First-principles data

With optB86b-vdW on r2SCAN geometries, we obtain for In on Hf's site in HfN [Fm-3m] (remark: not checked against measurements) a solution energy (against bulk In and bulk Hf) of 5.32 eV.
Calculations on Cl trapped at a vacancy of Nb in NbC [Fm-3m] (Cl in V_Nb (5 Nb, 9 C nearby), displaced host C, solution energy with vacancy formation, Cl from HCl, H2 released, μ_Nb = elemental Nb) with r²SCAN (remark: not checked against measurements; the defect's cell may have distorted, which slightly raises its energy) yield a solution energy (without zero-point energy) of 7.06 eV and a solution energy (with zero-point energy) of 7.06 eV.
With PBEsol on r2SCAN geometries, we obtain for interstitial Au in amorphous Ta50C25N25 (seeded in the largest open-volume sites and relaxed, site-averaged) (remark: not checked against measurements; a learned potential made the glass; an estimate, as the glass settled further at some sites) a solution energy (against bulk Au) of 1.28 eV.
Calculations on interstitial Li in Ta2AlC [P63/mmc] with r²SCAN (remark: not checked against measurements) yield a solution energy (against bulk Li) of 1.60 eV.